Simulation summary

tetragonal tantalum molybdenum nitride TaMoN (P4/nmm, #129), indium on the molybdenum site, 1 out of 8
functional: HSE
remark: doubtful: it includes the strain energy of another functional's geometry
energy of substitution: 2.8 eV

tetragonal titanium niobium oxide TiNbO4 (I4_1md, #109)
functional: GGA-PBEsol
lowest zone-center optical phonon frequency (negative if imaginary): 38.51 1/cm

monoclinic Ba4PtAg2 intermetallic (C2/m, #12), (110) surface, d_slab = 9.0 Å
functional: HSE12s
remark: doubtful: it includes the strain energy of another functional's geometry
surface energy: 0.5 J m⁻²

calcium manganese gallium germanide Ca3MnGa3Ge2, slab model of the (10-10) surface, with a thickness of about 12 Å, orientation given in the ordered crystal's own axes
functional: HSE
theoretical energy gap: 0.0 eV